crystal	space group	measured	theory	calculated E_gap [eV]
Li3AlTe3	C222_1	-	HSE06	2.90
thallium arsenic selenide (Tl3AsSe3)	R3m	band gap = 1.3 eV	HSE06	1.27
NaCaP	F-43m	-	HSE06	2.58
Ag2HfBr6	R-3	-	HSE06	3.39
YMgNi4	F-43m	-	r2SCAN	0.00
RbSiHSe	C2/m	-	HSE06	1.54
ThSnI6	P-31c	-	r2SCAN+rVV10	2.04
NaHf4SiSb2	I4/mcm	-	r2SCAN	0.00